Computed values

According to r²SCAN, CsIrTe$_{2}$ in P6$_{3}$/mmc has an electron effective mass m* of 0.26 mₑ.
At the vdW-DF3-opt1 level, Ga$_{2}$AlBAs$_{4}$ in P3m1 shows a formation enthalpy of -0.12 eV per atom.
According to r2SCAN+SOC, CuPb$_{2}$As$_{3}$ in Cc ((010) biaxial strain, ε$_{∥}$ = +3%, ε$_{⊥}$ = 0) has a calculated bandgap energy of 0.00 eV.
According to GGA-PBEsol, Ba$_{2}$P in Pnnm has a formation enthalpy of -0.81 eV per atom.
At the PET-OMAD-S (machine-learned potential) level, KInS in Pnma shows a bulk elastic modulus of 30 GPa.
At the GGA-PBEsol level, ZnPd$_{2}$Cu in Fm-3m (remark: without LO-TO splitting) shows a top zone-centre optical mode of 219 1/cm.
At the LDA level, SrIrNiP$_{2}$ in I-4m2 (using the CaIrNiP$_{2}$ cell parameters) shows a density of states within about 0.2 eV of the Fermi energy of 0.634 states/eV per atom.
According to GGA-PBEsol, ordered CdS<sub>0.25</sub>Se<sub>0.25</sub>Te<sub>0.5</sub> in R3m ((0001) plane strained biaxially by -1%) has a volume per atom of 29.8 Å³ per atom.
At the rev-vdW-DF2 level, Ga2TeS in R3m shows a formation enthalpy of -0.47 eV per atom.
According to r²SCAN, NaIrS$_{2}$ in R3m has a calculated E$_{g}$^dir of 1.306 eV.
At the HSE level, TaNb$_{5}$ in C2/m shows a volume per atom of 17.9 Å³ per atom.
According to PET-OMAD-S (machine-learned potential), GeSi3 in P3m1 (+2.4% biaxial strain in the (0001) plane, other dimensions held) has a strain energy of 14.60 meV atom⁻¹ and an average in-plane stress (tensile positive) of 4.482 GPa.